At the rev-vdW-DF2 level, WCl₆ on O-precovered Ir(111) (quarter monolayer, fcc hollows, 2×2 periodicity) (coverage 0.98 per nm², intact) (remark: partly dissociated, with a bond stretched by over 18%; at best metastable, as a reacted form is lower in r2SCAN+rVV10) shows a shortest bond from adsorbate Cl to surface Ir of 2.43 Å.